1. Ga3 S1 Se1 Te1, freestanding sheet: hybrid DFT (HSE06) (remark: doubtful: it includes the strain energy of another functional's geometry) enthalpy of mixing from the two-dimensional end members Ga3TeSe2 and Ga3TeS2 of the same structure type -0.022 meV per atom